Simulation summary

Calculations on monoclinic Ag<sub>3</sub>PSe<sub>4</sub> (space group C2) (temperature: 600, doping: 21) with r2SCAN yield a Fermi surface complexity factor at an electron concentration of 10²¹ cm⁻³ and 600 K of 2.0, an n-type PF_best/PF_worst at 600 K and the optimal doping for the best axis of 2.7, a hole complexity factor at 600 K and p = 10²¹ cm⁻³ of 2.6 and a peak σS² along the most favourable axis relative to σS² along the least favourable axis at equal p-type doping (600 K) of 2.4.